Crystal, Symmetry, Method, Result
MgMnSb, P4/nmm, DFT (r2SCAN), volume per atom 20.9 Å3/atom
C14H10O2N2Br2, P-1, r2SCAN+rVV10, C 2p orbital occupancy per atom 2.7; C 2p-band center vs. VBM (occupied states) -5.49 eV; H 1s orbital occupancy per atom 0.6; H 1s-band center vs. VBM (occupied states) -6.70 eV; O 2p orbital occupancy per atom 4.6; O 2p-band center vs. VBM (occupied states) -5.29 eV